Computed values

| crystal | symmetry | system | method | remark | result |
|---|---|---|---|---|---|
| surface reaction of adsorbed NH3 with adsorbed F, giving adsorbed NH2 and HF, on the Al-terminated (110) face of D0₂₃-type ZrAl3 | - | - | harmonic transition-state theory on rev-vdW-DF2 | this method missed its lab check on barriers | log10 of the backward rate constant in s⁻¹ (300 °C, per site at unit coverages) 7.3 |
| amorphous In2O3 capped with amorphous HfO2 | - | O atom (bonded to 3 Hf at 2.15 to 2.60 Å and 1 In at 2.18 Å; 2.3 Å from the defect's centre; 0.4 Å into the amorphous HfO2 from the interface) at an O vacancy (charge +2; at the interface) in a stack | PBEsol ΔSCF on HSE06 geometries | atoms' shifts narrowly missed their lab check; one small model of the interface; includes a wider rearrangement of the stack; includes this model's interface dipole | core-level O 1s binding-energy shift (relative to the mean line inside the amorphous In2O3 without the defect) 0.37 eV; initial-state part of the O 1s shift (relative to the mean line inside the amorphous In2O3 without the defect) 0.25 eV; final-state (screening) part of the O 1s shift (relative to the mean line inside the amorphous In2O3 without the defect) 0.12 eV |
| ordered Hf0.5Zr0.5O2 | Pc | W on the Hf site, polar orthorhombic phase, Hf and Zr in alternate (001) planes, charge 0, spin 1, about C1 symmetry, nucleus: W with 7 O at 2.03 to 2.26 Å, part of the defect and with the most spin | DFT-HSE06 | transition-metal guests' couplings missed their lab check; the orbital term is left out, and may be large; the isotropic part lacks core polarization; in a test radical the isotropic part was over 25% off the all-electron value | axial ¹⁸³W hyperfine coupling b (A∥ = a + 2b) 9.07 MHz |
| reaction Cu(hfac)(vtms)(g) + 1/2 CH3CH2OH(g) → Cu(s) + Hhfac(g) + vtms(g) + 1/2 CH3CHO(g) | - | Hhfac: hexafluoroacetylacetone (enol), hfac: hexafluoroacetylacetonate, vtms: vinyltrimethylsilane, SiC5H12 | CCSD(T) with measured sublimation enthalpies | - | reaction enthalpy at 298 K 0.80 eV |
| chlorinated α-Al2O3(0001) slab with a terminal Cl density of 5.1 nm⁻² and a bridging OH density of 5.1 nm⁻² | - | Si atom (in C4H12NSi; bonded to 2 H and N, and to 3 O of the surface) of the adsorbed product of the step O-H* + SiH2(NEt2)2 → O-SiH2(NEt2)* + HNEt2, θ = 0.73 nm⁻² | HSE06 ΔSCF on r2SCAN+rVV10 geometries | not checked against measurements; the product may have lower forms | core-level Si 2p3/2 binding-energy shift (relative to Si bonded to 2 H and 2 N in gaseous SiH2(NEt2)2) 2.53 eV |
| 4H-SiC(0001) passivated by one H per top Si atom | - | reaction Si-H* + WF6 → Si-WF5* + HF (ligand exchange on a hydrogen-ended surface), simulation cell of area 0.98 nm² | transition-state theory on HSE06-D3(BJ)//r2SCAN+rVV10 | not checked against measurements; a lower path may exist; on the hexagonally stacked one of this polytype's two terraces | log10 of the rate of crossing the barrier in s⁻¹ (from the gas at 1 Torr, per free site, 100 °C) -34.7; log10 of the rate of crossing the barrier in s⁻¹ (from the gas at 1 Torr, per free site, 200 °C) -26.9; log10 of the rate of crossing the barrier in s⁻¹ (from the gas at 1 Torr, per free site, 300 °C) -21.9; log10 of the rate of crossing the barrier in s⁻¹ (from the gas at 1 Torr, per free site, 400 °C) -18.3; log10 of the rate constant of crossing the barrier in s⁻¹ (from the adsorbed state, 100 °C) -27.6; log10 of the rate constant of crossing the barrier in s⁻¹ (from the adsorbed state, 200 °C) -19.2 |
| gas-phase fragmentation V(t-C4H9)Cl3 → VCl3 + t-C4H9 | - | - | B2GP-PLYP-D3(BJ)//ωB97X-D3(BJ) | not checked against measurements; spin-contaminated | bond dissociation energy at 0 K 1.48 eV |
| added Ga atom in a-Ta40W35Si25 | - | initially placed in the largest voids and relaxed, averaged over sites | PBEsol on r2SCAN geometries | the same calculation in r2SCAN missed its lab check; a learned potential made the glass; other atoms move most in some hops; some hops don't start from their lowest state; the glass settled further at some sites; single hops understate the barrier to diffusion | barrier of the easiest single hop 1.21 eV |
| A-type lanthanum sesquioxide | - | C on the O site, net magnetization 0 μB (q = +4), 1 μB (q = +3), metastable geometry for q = +3 | DD-r2SCAN | it has rearranged away from the named sites; one charge is never the lowest (negative U); the host also self-traps holes; such values missed their lab check | vertical emission energy if radiative (hole capture at charge +3) 2.11 eV; vertical photoionization energy (hole release from charge +4) 4.98 eV |
| adsorbed N,N'-dimethylacetamidinate on Al-terminated Ni2Al3(10-11) | - | 1.93 nm² cell, Me-amd: N,N'-dimethylacetamidinate | optB88-vdW//rev-vdW-DF2 | not checked against measurements | mean formation energy per adsorbate (0.5 per nm², against CH4(g), NH3(g) and H2(g)) 1.66 eV; mean formation energy per adsorbate (1.0 per nm², against CH4(g), NH3(g) and H2(g)) 1.67 eV; mean formation energy per adsorbate (1.6 per nm², against CH4(g), NH3(g) and H2(g)) 1.68 eV; mean formation energy per adsorbate (2.1 per nm², against CH4(g), NH3(g) and H2(g)) 1.68 eV; mean formation energy per adsorbate (2.6 per nm², against CH4(g), NH3(g) and H2(g)) 1.76 eV; mean formation energy per adsorbate (3.1 per nm², against CH4(g), NH3(g) and H2(g)) 1.84 eV |
| bulk crystalline CuCl2 | C2/m | etch reaction CuCl2(s) + SMe2(g) → CuCl2(SMe2)(g) | rev-vdW-DF2//r2SCAN+rVV10 | only r2SCAN+rVV10 has a lab check's verdict | overall reaction energy per atom removed 0.39 eV |
| Pd2Al3 | P-3m1 | free-standing (0001) slab, 3.1 nm thick,, atomic layers: 30, termination: Al on Pd (both faces), unrelaxed first interlayer spacing: 1.02 Å, temperature: 300 K, current direction: [1-100] | DFT-r2SCAN | not checked against measurements | ballistic conductance per width (Fermi level shifted by -0.2 eV) 22.1 G₀/nm; ballistic conductance per width (Fermi level shifted by -0.1 eV) 22.0 G₀/nm; ballistic conductance per width (Fermi level shifted by +0.1 eV) 19.7 G₀/nm; ballistic conductance per width (Fermi level shifted by +0.2 eV) 19.6 G₀/nm |
| IGZO | R3m | K on the Ga site | DFT-HSE06 | the host's gap may be too narrow | transition level above valence band (0/-1) 0.61 eV; transition level below conduction band (0/-1) 2.44 eV |
| single Cl atom adsorbed on clean GaAs(110) | - | - | r2SCAN+rVV10 | - | distance to the nearest Ga atom (at its lowest site) 2.20 Å; height above the clean surface's outermost atom (at its lowest site) 1.45 Å; Bader charge (at its lowest site) -0.63 e; magnitude of its Hirshfeld spin moment (at its lowest site) 0.02 μB |
| C | Fd-3m | Mg on C's site next to a vacancy of C, charge +1, spin 3/2, about C2h symmetry, nucleus: C with 3 C at 1.49 to 1.51 Å and 1 Mg at 2.10 Å, with the most spin, mean of 2 alike | r2SCAN on HSE06 geometries | a state with opposed spins is lower; the ground state is unsure | net spin on the atom (in its Voronoi cell) 0.496 electrons |
| H-terminated Ge(100)-(2×1) (one H per dimer atom) | - | C atom (in C2H5Zn; bonded to 3 H and C) of the adsorbed product of the step Ge-H* + ZnEt2 → Ge-ZnEt* + C2H6, θ = 0.78 nm⁻² | HSE06 ΔSCF on r2SCAN+rVV10 geometries | not checked against measurements; the product may have lower forms | core-level C 1s binding-energy shift (relative to C bonded to 3 H and C in gaseous ZnEt2) -1.13 eV |